dielectric-dependent range-separated hybrid r²SCAN predicts that Zn on Hf's site in free-standing monolayer 1T-HfS2 (remark: one charge is never the lowest in HSE06 (negative U); such values missed their lab check) has a (+/2+) level relative to the valence band maximum of 0.97 eV, a (+/2+) level's depth below the conduction band minimum of 2.08 eV, an ε(+2/+1) vs. vacuum of -6.52 eV, a (0/+) level relative to the valence band maximum of 0.51 eV, a donor ionization energy (0/+) of 2.54 eV and an ε(+1/0) vs. vacuum of -6.98 eV.